Simulation summary

| Crystal | Symmetry | Case | Method | Density of electronic states g(E) within roughly 0.4 eV on either side of the Fermi level [states/eV per atom] |
|---|---|---|---|---|
| VWS3Se | #156 | Br(Se) center, 1-in-4 replacement | r2SCAN | 0.294 |